{"compound": "RbPbThF7", "space_group": "P2_1/m", "method": "r2SCAN", "magnetization M [μ_B/atom]": 0.00}